DFT results

clean Mo(110), C atom (in C2H5; bonded to 2 H and C, and to 3 Mo of the surface) of reacted AlEt3 (split into C4H10Al (on Mo) and C2H5 (on Mo)), 0.89 nm⁻² coverage by r2SCAN+rVV10 (remark: other products may be lower) -> C-H bond length (min) 1.13 Å, largest bond length d(C–H) 1.14 Å, C–C bond length 1.52 Å, closest C–Mo contact distance to the surface 2.31 Å, longest adsorbate–surface C–Mo bond 2.40 Å, z − z(top heavy atom of the adsorbate-free surface) 1.7 Å
neodymium-doped wurtzite AlN (16.7% of cation sites), cell and ions relaxed to zero stress, single Al40Nd8N48 SQS cell by LDA (remark: the same calculation in r2SCAN+rVV10 missed its lab check) -> squared thickness-mode coupling factor k_t² 6.5 %
the Σ53 (720)[001] symmetric tilt grain boundary in diamond-cubic Si by HSE06 (remark: from thin grains and few k-points, so it can be tenths of an eV off) -> calculated energy gap Eg 1.29 eV, highest occupied level relative to the bulk VBM -0.15 eV, E_LUL − E_CBM,bulk 0.00 eV
clean TiN(100) slab, Si atom (in C3H7Cl2Si; bonded to C and 2 Cl, and to Ti of the surface) of reacted Si(nPr)Cl3 (split into C3H7Cl2Si (on Ti) and Cl (on Ti)), 0.86 nm⁻² coverage by r2SCAN ΔSCF on r2SCAN+rVV10 geometries (remark: not checked against measurements; other products may be lower) -> core-level Si 2p3/2 binding-energy shift (relative to Si bonded to C and 3 Cl in gaseous Si(nPr)Cl3, after adding the adsorbate-free surface's work function) -5.05 eV, initial-state part of the Si 2p3/2 shift (relative to Si bonded to C and 3 Cl in gaseous Si(nPr)Cl3, after adding the adsorbate-free surface's work function) -2.67 eV, final-state (screening) part of the Si 2p3/2 shift (relative to Si bonded to C and 3 Cl in gaseous Si(nPr)Cl3, after adding the adsorbate-free surface's work function) -2.38 eV
an isolated pair of neutral Mg and W atoms, lowest electronic state found, relative to the separate atoms by scalar-relativistic LDA (remark: not checked against measurements; lacks spin-orbit coupling, which matters here) -> interaction energy at a separation of 1.5 Å 13.60 eV, interaction energy at a separation of 1.6 Å 9.591 eV, interaction energy at a separation of 1.8 Å 4.574 eV, interaction energy at a separation of 2 Å 1.579 eV, interaction energy at a separation of 2.2 Å -0.074 eV, interaction energy at a separation of 2.4 Å -0.851 eV
NiSi [Pnma], Si_Ni–Ni_i defect pair, minimum-energy arrangement from the configurations searched by r2SCAN + dilute-defect thermodynamics (remark: not checked against measurements) -> apparent defect formation energy at 300 °C, stoichiometric composition 2.91 eV, apparent activation energy of defect formation at 300 °C for a 0.2 at.% Ni excess 3.79 eV, apparent activation energy of defect formation at 300 °C for a 0.2 at.% Si excess 1.67 eV
clean Cu(111), reaction AlMe3 → C3H8Al* + H* (by C-H scission; AlMe3 = trimethylaluminium), 0.88 nm² periodic slab model by r2SCAN+rVV10 -> dTS(C–H) of the bond cleaved in the reaction 1.67 Å, lower bound on ν_imag of the transition state 1046 cm-1, ZPE correction to the transition-state energy, relative to the separated reactants -0.15 eV
N at the coincidence heterointerface of Rh(111) on Si-terminated 3C-SiC(111), 0.75 nm² of interface per solute atom, surface cell ratio 4:3, relative rotation 30°, residual SiC strain 0.7% / 0.7% by r²SCAN (remark: not checked against measurements; an idealized interface, with no sites tried inside the SiC; the conductor would break within itself first) -> E_seg^FS, interstitial solute from bulk Rh to the Rh fracture surface (negative = bound) -2.22 eV